Calculated properties

tetragonal uranium palladium silicide UPd2Si2 (I4/mmm) was studied in DFT (r2SCAN), where its formation energy from the elements equals -0.74 eV/atom.